DFT results

PBEsol on rescaled r2SCAN geometries gives (0001) cleavage of hexagonal aluminum nitride AlN (space group P63mc, #186) (wz, cut across a 1.90 Å interplanar spacing, Al/N terminations on opposite sides) (remark: not checked against measurements) a peak traction (in rigid separation, estimated at r2SCAN's peak opening) of 48.2 GPa.

r2SCAN+rVV10 on r2SCAN geometries predicts that (210) cleavage of cubic sodium chloride NaCl (space group Fm-3m, #225) (separated between two adjacent mixed Na–Cl layers, originally 1.25 Å apart) (remark: not checked against measurements; may be a few % off, from the grid) has a peak traction (in rigid separation, estimated at r2SCAN's peak opening) of 4.74 GPa.